TaIrAl (space group No. 189); r²SCAN+rVV10; formation energy per atom: -0.70 eV/atom
In$_4$Al$_2$N$_3$Sb$_3$ (space group No. 156); vdW-DF2; formation energy per atom: 0.11 eV/atom
K$_2$Ag$_4$BiAs (space group No. 25); AM05+SOC (remark: doubtful: it includes the strain energy of another functional's geometry); formation energy per atom: -0.09 eV/atom
Nb$_3$Pd (space group No. 65); BEEF-vdW; formation energy per atom: -0.16 eV/atom